First-principles data

## tetragonal AuGa2Te5(110) surface in I4/m, #87, slab: large
learned potential, on a structure that it relaxed and DFT didn't results
MLIP adsorption energy of COOH at the MLIP-relaxed geometry, without DFT relaxation: -0.07 eV
MLIP adsorption energy of HCOO at the MLIP-relaxed geometry, without DFT relaxation: -0.13 eV
E_ads(COOH) − E_ads(HCOO) (MLIP energies, MLIP-relaxed geometry, no DFT relaxation): 0.06 eV